DFT results

the reaction Co(acac)3* → Co(CH3C(O)CHC(CH2)O)(acac)2* + H* on Co/Si-terminated CoSi(100) precovered with 1.9 N(CH3)2 per nm² (1.56 nm² cell, acac: acetylacetonate) was studied in harmonic transition-state theory on r²SCAN+rVV10//rev-vdW-DF2 (remark: the same calculation in rev-vdW-DF2 missed its lab check on clean surfaces' barriers; the energy of spin polarization is rev-vdW-DF2's; the slab's lower magnetic state isn't used; may be too fast, as any rise to the separated fragments isn't counted), where its base-10 logarithm of the forward reaction rate constant in s⁻¹ at 200 °C equals 6.9, its base-10 logarithm of the forward reaction rate constant in s⁻¹ at 300 °C equals 8.0 and its base-10 logarithm of the forward reaction rate constant in s⁻¹ at 400 °C equals 8.8.
CH$_3$OH* → CH$_2$OH* + H* on Rh(111) at an hfac precoverage of 1.3 nm⁻² (1.57 nm² cell, hfac: hexafluoroacetylacetonate) was studied in harmonic transition-state theory on rev-vdW-DF2 (remark: this method missed its lab check on clean surfaces' barriers), where its base-10 logarithm of the forward reaction rate constant in s⁻¹ at 200 °C equals 5.8, its base-10 logarithm of the forward reaction rate constant in s⁻¹ at 300 °C equals 7.0, its base-10 logarithm of the forward reaction rate constant in s⁻¹ at 400 °C equals 7.9 and its log10 of the site-normalized backward rate constant in s⁻¹ at unit coverages, 300 °C equals 6.9.
Within harmonic transition-state theory on optB88-vdW//rev-vdW-DF2, the reaction Ti(N(CH3)2)2Cl2* → Ti(CH3NCH2)(N(CH3)2)Cl2* + H* on Si-terminated C54-TiSi2(111) precovered with 17.6 Ti per nm² (1.36 nm² cell) (remark: the same calculation in rev-vdW-DF2 missed its lab check on clean surfaces' barriers; the program warned about an electronic state; an adsorbed state may be short-lived; it may split as it lands; may be too fast, as any rise to the separated fragments isn't counted) is found to have a base-10 logarithm of the forward reaction rate constant in s⁻¹ at 200 °C of 8.7, a base-10 logarithm of the forward reaction rate constant in s⁻¹ at 300 °C of 9.5 and a base-10 logarithm of the forward reaction rate constant in s⁻¹ at 400 °C of 10.0.
the reaction Cu(CF2C(O)CHC(CF3)O)(cod)* → Cu(CF2C(O)CHC(CF3)O)* + cod* on Al/Cu-terminated η2-CuAl(001) (axes b < c < a) (cod: 1,5-cyclooctadiene) was studied in harmonic transition-state theory on r²SCAN+rVV10//rev-vdW-DF2 (remark: the same calculation in rev-vdW-DF2 missed its lab check on barriers; only an estimate, as no saddle converged), where its base-10 logarithm of the forward reaction rate constant in s⁻¹ at 200 °C equals 3.3, its base-10 logarithm of the forward reaction rate constant in s⁻¹ at 300 °C equals 5.0, its base-10 logarithm of the forward reaction rate constant in s⁻¹ at 400 °C equals 6.2 and its log10 of the site-normalized backward rate constant in s⁻¹ at unit coverages, 300 °C equals 2.2.
the reaction Ni(iPr-dad)2* → Ni(iPr-dad)* + iPr-dad* on Al/Ni-terminated NiAl(110) precovered with 7.3 CH3 per nm² (1.64 nm² cell, iPr-dad: 1,4-diisopropyl-1,4-diazabutadiene) was studied in harmonic transition-state theory on RPBE//rev-vdW-DF2 (remark: may be too fast, as any rise to the separated fragments isn't counted; the reactant is unbound in this method, so this means little), where its base-10 logarithm of the forward reaction rate constant in s⁻¹ at 200 °C equals -10.9, its base-10 logarithm of the forward reaction rate constant in s⁻¹ at 300 °C equals -6.7 and its base-10 logarithm of the forward reaction rate constant in s⁻¹ at 400 °C equals -3.7.
Within harmonic transition-state theory on r²SCAN+rVV10//rev-vdW-DF2, the reaction SiH3N(CH3)2* → N(CH3)2* + SiH3* on Si-terminated tetragonal MoSi2(112) precovered with 3.6 (Cp) per nm² (surface cell area 1.65 nm²) (remark: the same calculation in rev-vdW-DF2 missed its lab check on clean surfaces' barriers; the layer rearranges into a higher form than its reference, and a lower one may exist; the search may have missed a lower arrangement of the layer; may be too fast, as any rise to the separated fragments isn't counted) is found to have a base-10 logarithm of the forward reaction rate constant in s⁻¹ at 200 °C of -5.1, a base-10 logarithm of the forward reaction rate constant in s⁻¹ at 300 °C of -2.4, a base-10 logarithm of the forward reaction rate constant in s⁻¹ at 400 °C of -0.6 and a log10 of the reactive sticking coefficient at 300 °C, neglecting site blocking by the layer of -15.5.
Within harmonic transition-state theory on RPBE//rev-vdW-DF2, SiH$_2$OC(CH$_3$)(CHC(CH$_3$)(O))(ads) → SiHOC(CH$_3$)(CHC(CH$_3$)(O))(ads) + H(ads) on Pt(111) (remark: the saddle is mainly another motion than the bond's breaking) is found to have a base-10 logarithm of the forward reaction rate constant in s⁻¹ at 200 °C of 11.9, a base-10 logarithm of the forward reaction rate constant in s⁻¹ at 300 °C of 12.0, a base-10 logarithm of the forward reaction rate constant in s⁻¹ at 400 °C of 12.2 and a log10 of the site-normalized backward rate constant in s⁻¹ at unit coverages, 300 °C of 2.6.
Within harmonic transition-state theory on RPBE//rev-vdW-DF2, bond scission in adsorbed SiH$_3$I yielding SiH$_3$* + I* on the Ni/Si termination of NiSi(010) (Miller indices for b < a < c) (remark: it probably has a faster way to split) is found to have a base-10 logarithm of the forward reaction rate constant in s⁻¹ at 200 °C of 12.1, a base-10 logarithm of the forward reaction rate constant in s⁻¹ at 300 °C of 12.2, a base-10 logarithm of the forward reaction rate constant in s⁻¹ at 400 °C of 12.3 and a log10 of the reaction probability per incident gas molecule at 300 °C of -2.6.
the loss of one I atom from adsorbed MoO$_2$I$_2$ to the Mo(110) surface, leaving MoO$_2$I* and I*, at a hydrogen precoverage of 10.7 atoms per nm² (surface cell area 1.12 nm²) was studied in harmonic transition-state theory on rev-vdW-DF2 (remark: this method missed its lab check on clean surfaces' barriers; it may split as it lands; may be too fast, as any rise to the separated fragments isn't counted), where its base-10 logarithm of the forward reaction rate constant in s⁻¹ at 200 °C equals 11.3, its base-10 logarithm of the forward reaction rate constant in s⁻¹ at 300 °C equals 11.5 and its base-10 logarithm of the forward reaction rate constant in s⁻¹ at 400 °C equals 11.6.
(CH3)2NNH2* → N(CH3)2* + NH2* on CH3/Ru(0001) (CH3 precoverage = 5.9 nm⁻²) (surface cell area 1.02 nm²) was studied in harmonic transition-state theory on rev-vdW-DF2 (remark: this method missed its lab check on clean surfaces' barriers; may be too fast, as any rise to the separated fragments isn't counted), where its base-10 logarithm of the forward reaction rate constant in s⁻¹ at 200 °C equals 7.6, its base-10 logarithm of the forward reaction rate constant in s⁻¹ at 300 °C equals 8.4 and its base-10 logarithm of the forward reaction rate constant in s⁻¹ at 400 °C equals 8.9.
CoH(PF$_3$)$_4$* → Co(PF$_3$)$_4$* + H* on Co-precovered, Si-terminated CoSi$_2$(111) (6.1 Co/nm²) (surface cell area 1.49 nm²) was studied in harmonic transition-state theory on optB88-vdW//rev-vdW-DF2 (remark: the same calculation in rev-vdW-DF2 missed its lab check on clean surfaces' barriers; an adsorbed state may be short-lived; the barrier may be far too high, as the path may not begin at the reactant's lowest pose; the program warned about an electronic state; only an estimate, as no saddle converged; may be too fast, as any rise to the separated fragments isn't counted), where its base-10 logarithm of the forward reaction rate constant in s⁻¹ at 200 °C equals 6.6, its base-10 logarithm of the forward reaction rate constant in s⁻¹ at 300 °C equals 7.4 and its base-10 logarithm of the forward reaction rate constant in s⁻¹ at 400 °C equals 8.0.
Within harmonic transition-state theory on RPBE//rev-vdW-DF2, the reaction Ru(C6H6)(chd)* → Ru(C6H6)* + chd* on Al-terminated RuAl(100) precovered with 14.9 Al per nm² (1.61 nm² cell, chd: 1,3-cyclohexadiene) (remark: the barrier may be too high, as the path starts above the reactants' lowest state; the layer is metastable; no saddle, and the path may rise further; may be too fast, as any rise to the separated fragments isn't counted; the reactant is unbound in this method, so this means little) is found to have a base-10 logarithm of the forward reaction rate constant in s⁻¹ at 200 °C of -16.5, a base-10 logarithm of the forward reaction rate constant in s⁻¹ at 300 °C of -11.3 and a base-10 logarithm of the forward reaction rate constant in s⁻¹ at 400 °C of -7.7.
SiHCl$_3$* → SiCl$_3$* + H* on Cl-precovered, Si-terminated TaSi$_2$(10$\bar{1}$2) (7.9 Cl/nm²) (surface cell area 1.53 nm²) was studied in harmonic transition-state theory on optB88-vdW//rev-vdW-DF2 (remark: the same calculation in rev-vdW-DF2 missed its lab check on clean surfaces' barriers; the surface itself rearranges; the layer rearranges into a lower form than its reference; counts from the reactant's rearranged layer; the top may be too high, as its layer is in a higher form than the reactant's; may include a further rebuilding of the surface; may be too fast, as any rise to the separated fragments isn't counted), where its base-10 logarithm of the forward reaction rate constant in s⁻¹ at 200 °C equals -3.1, its base-10 logarithm of the forward reaction rate constant in s⁻¹ at 300 °C equals -0.5 and its base-10 logarithm of the forward reaction rate constant in s⁻¹ at 400 °C equals 1.4.
Ir(cyclo[CH$_2$CHCHCHCHCH])(MeCp)* → Ir(MeCp)* + cyclo[CH$_2$CHCHCHCHCH]* on Ir(100) was studied in harmonic transition-state theory on RPBE//rev-vdW-DF2 (remark: a bond is so stretched that an adsorbate may be little more than its pieces; an adsorbate's ring lies on the surface, and has nearly left its metal; the barrier may be too low, as DFT didn't follow the whole path), where its base-10 logarithm of the forward reaction rate constant in s⁻¹ at 200 °C equals 8.6, its base-10 logarithm of the forward reaction rate constant in s⁻¹ at 300 °C equals 9.3 and its base-10 logarithm of the forward reaction rate constant in s⁻¹ at 400 °C equals 9.8.
Within harmonic transition-state theory on rev-vdW-DF2, the reaction IrF6* → IrF5* + F* on Al/Ir-terminated IrAl(110) precovered with 2.9 CH3CH(CH2)CH3 per nm² (1.02 nm² cell) (remark: this method missed its lab check on clean surfaces' barriers; may be too fast, as any rise to the separated fragments isn't counted) is found to have a base-10 logarithm of the forward reaction rate constant in s⁻¹ at 200 °C of 11.4, a base-10 logarithm of the forward reaction rate constant in s⁻¹ at 300 °C of 11.6 and a base-10 logarithm of the forward reaction rate constant in s⁻¹ at 400 °C of 11.8.
Within harmonic transition-state theory on optB88-vdW//rev-vdW-DF2, the reaction CH$_3$CNCH$_2$* → CH$_3$C* + CH$_2$N* on Al/Cu-terminated θ-CuAl$_2$(101) (remark: the same calculation in rev-vdW-DF2 missed its lab check on barriers) is found to have a base-10 logarithm of the forward reaction rate constant in s⁻¹ at 200 °C of -0.3, a base-10 logarithm of the forward reaction rate constant in s⁻¹ at 300 °C of 2.1 and a base-10 logarithm of the forward reaction rate constant in s⁻¹ at 400 °C of 3.7.
Within harmonic transition-state theory on optB88-vdW//rev-vdW-DF2, the reaction Hf(N(CH3)2)3(Cp)* → Hf(cyclo[CCHCHCHCH])(N(CH3)2)3* + H* on Hf/N-terminated HfN(100) (remark: the same calculation in rev-vdW-DF2 missed its lab check on barriers) is found to have a base-10 logarithm of the forward reaction rate constant in s⁻¹ at 200 °C of 6.5, a base-10 logarithm of the forward reaction rate constant in s⁻¹ at 300 °C of 7.7, a base-10 logarithm of the forward reaction rate constant in s⁻¹ at 400 °C of 8.5 and a log10 of the reaction probability per incident gas molecule at 300 °C of 0.0.
dissociation of adsorbed SiCl$_4$ into SiCl$_3$* and Cl* on Si-terminated NbSi$_2$(10$\bar{1}$2) bearing 3.9 CH$_3$O per nm² (surface cell area 1.53 nm²) was studied in harmonic transition-state theory on rev-vdW-DF2 (remark: this method missed its lab check on clean surfaces' barriers; may be too fast, as any rise to the separated fragments isn't counted), where its base-10 logarithm of the forward reaction rate constant in s⁻¹ at 200 °C equals 7.6, its base-10 logarithm of the forward reaction rate constant in s⁻¹ at 300 °C equals 8.4, its base-10 logarithm of the forward reaction rate constant in s⁻¹ at 400 °C equals 9.0 and its log10 of the reactive sticking coefficient at 300 °C, neglecting site blocking by the layer equals -4.2.
the reaction TaH2(NH2)Cp2* → TaH2Cp2* + NH2* on N-terminated ε-TaN(10-11) was studied in harmonic transition-state theory on optB88-vdW//rev-vdW-DF2 (remark: the same calculation in rev-vdW-DF2 missed its lab check on barriers; the barrier may be too low, as DFT didn't follow the whole path), where its base-10 logarithm of the forward reaction rate constant in s⁻¹ at 200 °C equals 2.8, its base-10 logarithm of the forward reaction rate constant in s⁻¹ at 300 °C equals 4.7 and its base-10 logarithm of the forward reaction rate constant in s⁻¹ at 400 °C equals 6.1.
Within harmonic transition-state theory on RPBE//rev-vdW-DF2, the reaction CH3* → CH2* + H* on Ni-terminated δ-Ni2Si(100) (axes b < a < c) precovered with 7.6 CH3 per nm² (surface cell area 1.05 nm²) (remark: the layer rearranges into a higher form than its reference, and a lower one may exist; the search may have missed a lower arrangement of the layer) is found to have a base-10 logarithm of the forward reaction rate constant in s⁻¹ at 200 °C of 7.4, a base-10 logarithm of the forward reaction rate constant in s⁻¹ at 300 °C of 8.4, a base-10 logarithm of the forward reaction rate constant in s⁻¹ at 400 °C of 9.1 and a log10 of the site-normalized backward rate constant in s⁻¹ at unit coverages, 300 °C of 10.6.
I loss from adsorbed cyclo[C(CH$_3$)CH(SiI$_2$)CHCHCH] to give adsorbed cyclo[C(CH$_3$)CH(SiI)CHCHCH] and adsorbed I on Sc/Si-terminated ScSi(010) (axes ordered c < a < b) was studied in harmonic transition-state theory on RPBE//rev-vdW-DF2, where its base-10 logarithm of the forward reaction rate constant in s⁻¹ at 200 °C equals 11.2, its base-10 logarithm of the forward reaction rate constant in s⁻¹ at 300 °C equals 11.5 and its base-10 logarithm of the forward reaction rate constant in s⁻¹ at 400 °C equals 11.8.
Within harmonic transition-state theory on r²SCAN+rVV10//rev-vdW-DF2, the reaction Si2H6* + Cl* → SiH3SiH2* + HCl* on Si-terminated NiSi2(111) precovered with 8.7 Cl per nm² (1.15 nm² cell) (remark: the same calculation in rev-vdW-DF2 missed its lab check on clean surfaces' barriers; the surface itself rearranges; the layer rearranges into a higher form than its reference, and a lower one may exist; the barrier may be too high, as the path starts above the reactants' lowest state; a lower path, on which other bonds change too, may exist) is found to have a log10(k$_f$/s⁻¹) at 200 °C, per site at unit coverages of -19.6, a log10(k$_f$/s⁻¹) at 300 °C, per site at unit coverages of -14.3, a log10(k$_f$/s⁻¹) at 400 °C, per site at unit coverages of -10.5 and a log10 of the site-normalized backward rate constant in s⁻¹ at unit coverages, 300 °C of -9.2.
Within harmonic transition-state theory on rev-vdW-DF2, *CH$_3$CH(CH$_3$)NCHCH → *CH$_3$CH(CH$_3$)N + *C$_2$H$_2$ on the Al-terminated (10$\bar{1}$1) facet of Ni$_2$Al$_3$ (remark: this method missed its lab check on barriers) is found to have a base-10 logarithm of the forward reaction rate constant in s⁻¹ at 200 °C of 0.1, a base-10 logarithm of the forward reaction rate constant in s⁻¹ at 300 °C of 2.4, a base-10 logarithm of the forward reaction rate constant in s⁻¹ at 400 °C of 3.9 and a log10 of the site-normalized backward rate constant in s⁻¹ at unit coverages, 300 °C of -3.1.
Within harmonic transition-state theory on r²SCAN+rVV10//rev-vdW-DF2, H–P bond scission of PH* to H* + P* over Cu(111) (remark: the same calculation in rev-vdW-DF2 missed its lab check on barriers) is found to have a base-10 logarithm of the forward reaction rate constant in s⁻¹ at 200 °C of 8.6, a base-10 logarithm of the forward reaction rate constant in s⁻¹ at 300 °C of 9.4, a base-10 logarithm of the forward reaction rate constant in s⁻¹ at 400 °C of 9.9 and a log10 of the site-normalized backward rate constant in s⁻¹ at unit coverages, 300 °C of 8.5.
SiICH$_3$* dissociation into CH$_3$* + SiI* on the silicon-terminated (210) surface of HfSi (b < c < a setting) was studied in harmonic transition-state theory on optB88-vdW//rev-vdW-DF2 (remark: the same calculation in rev-vdW-DF2 missed its lab check on barriers), where its base-10 logarithm of the forward reaction rate constant in s⁻¹ at 200 °C equals -1.2, its base-10 logarithm of the forward reaction rate constant in s⁻¹ at 300 °C equals 1.3, its base-10 logarithm of the forward reaction rate constant in s⁻¹ at 400 °C equals 3.0 and its log10 of the site-normalized backward rate constant in s⁻¹ at unit coverages, 300 °C equals 8.1.
Within harmonic transition-state theory on r²SCAN+rVV10//rev-vdW-DF2, *CH$_2$CHCH$_2$O + *O → *CH$_2$CHCHO + *OH on Ni(111) (remark: the same calculation in rev-vdW-DF2 missed its lab check on barriers) is found to have a log10(k$_f$/s⁻¹) at 200 °C, per site at unit coverages of 0.2, a log10(k$_f$/s⁻¹) at 300 °C, per site at unit coverages of 2.4, a log10(k$_f$/s⁻¹) at 400 °C, per site at unit coverages of 4.1 and a log10 of the site-normalized backward rate constant in s⁻¹ at unit coverages, 300 °C of -0.4.
the reaction Sc(Me-amd)Cp2* → Sc(CH3NC(CH3)NCH2)Cp2* + H* on Al/Sc-terminated Al3Sc(111) precovered with 6.9 CH3 per nm² (2.03 nm² cell, Me-amd: N,N'-dimethylacetamidinate) was studied in harmonic transition-state theory on r²SCAN+rVV10//rev-vdW-DF2 (remark: the same calculation in rev-vdW-DF2 missed its lab check on clean surfaces' barriers; may be too fast, as any rise to the separated fragments isn't counted), where its base-10 logarithm of the forward reaction rate constant in s⁻¹ at 200 °C equals -6.1, its base-10 logarithm of the forward reaction rate constant in s⁻¹ at 300 °C equals -2.9, its base-10 logarithm of the forward reaction rate constant in s⁻¹ at 400 °C equals -0.7 and its log10 of the reactive sticking coefficient at 300 °C, neglecting site blocking by the layer equals -16.1.
Within harmonic transition-state theory on optB88-vdW//rev-vdW-DF2, the reaction SiH3CH3* → CH3* + SiH3* on Ru/Si-terminated CsCl-type RuSi(110) precovered with 8.2 CH3 per nm² (surface cell area 0.97 nm²) (remark: the same calculation in rev-vdW-DF2 missed its lab check on clean surfaces' barriers; the surface itself rearranges; the layer rearranges into a higher form than its reference, and a lower one may exist; the saddle has no imaginary mode on a rigid slab; the saddle is mainly another motion than the bond's breaking) is found to have a base-10 logarithm of the forward reaction rate constant in s⁻¹ at 200 °C of -11.3, a base-10 logarithm of the forward reaction rate constant in s⁻¹ at 300 °C of -7.2, a base-10 logarithm of the forward reaction rate constant in s⁻¹ at 400 °C of -4.4 and a log10 of the site-normalized backward rate constant in s⁻¹ at unit coverages, 300 °C of 2.7.
Al(C$_2$H$_5$)$_2$F* → Al(C$_2$H$_5$)$_2$* + F* on the Al-terminated D0₂₃ ZrAl$_3$(110) surface was studied in harmonic transition-state theory on optB88-vdW//rev-vdW-DF2 (remark: the same calculation in rev-vdW-DF2 missed its lab check on barriers; a reactant or product has no intact minimum), where its base-10 logarithm of the forward reaction rate constant in s⁻¹ at 200 °C equals 8.3, its base-10 logarithm of the forward reaction rate constant in s⁻¹ at 300 °C equals 9.1, its base-10 logarithm of the forward reaction rate constant in s⁻¹ at 400 °C equals 9.7 and its log10 of the reaction probability per incident gas molecule at 300 °C equals 0.0.
Within harmonic transition-state theory on RPBE//rev-vdW-DF2, the reaction Al(C2H5)3* → Al(C2H5)2* + C2H5* on Al-terminated γ-TiAl(110) precovered with 7.3 Br per nm² (1.37 nm² cell) (remark: the surface itself rearranges; the layer has a lower arrangement that the search missed; the saddle has no imaginary mode on a rigid slab; may include a further rebuilding of the surface; the saddle is mainly another motion than the bond's breaking; may be too fast, as any rise to the separated fragments isn't counted) is found to have a base-10 logarithm of the forward reaction rate constant in s⁻¹ at 200 °C of 8.7, a base-10 logarithm of the forward reaction rate constant in s⁻¹ at 300 °C of 9.4 and a base-10 logarithm of the forward reaction rate constant in s⁻¹ at 400 °C of 9.8.
SiCl$_2$F$_2$* → SiClF$_2$* + Cl* on Si-terminated ZrSi$_2$(021) (c < a < b) was studied in harmonic transition-state theory on rev-vdW-DF2 (remark: this method missed its lab check on barriers; DFT didn't follow the whole path), where its base-10 logarithm of the forward reaction rate constant in s⁻¹ at 200 °C equals 8.9, its base-10 logarithm of the forward reaction rate constant in s⁻¹ at 300 °C equals 9.4, its base-10 logarithm of the forward reaction rate constant in s⁻¹ at 400 °C equals 9.8, its log10 of the site-normalized backward rate constant in s⁻¹ at unit coverages, 300 °C equals -3.5 and its log10 of the reaction probability per incident gas molecule at 300 °C equals -4.4.